Computed values

rev-vdW-DF2//r²SCAN+rVV10 run on fluorinated α-Al2O3(0001), with 10.2 F per nm², reaction Al* + 3 F* + N2H4(g) → Al vacancy + AlF3(N2H4)(g) at a top Al atom (originally bonded to 3 F and 3 O), in a rebuilt form of the surface, 1.37 nm² cell (remark: not checked against measurements; the surface has many rebuilt forms, and lower ones may exist) finished: overall reaction energy per removed atom = 2.36 eV
DD-PBE0 on HSE06 geometries run on sinoite (Si2N2O), Al at the Si position paired with Al at the Si position, charge -1, spin 1/2, about C1 symmetry, nucleus: Al with 1 O at 1.70 Å and 3 N at 1.81 to 1.88 Å, part of the defect, 1.88 Å from the atom with the most spin (remark: the isotropic part lacks core polarization) finished: ²⁷Al isotropic hyperfine coupling constant = -24.5 MHz, b(²⁷Al) = (A_∥ − A_iso)/2 = 0.78 MHz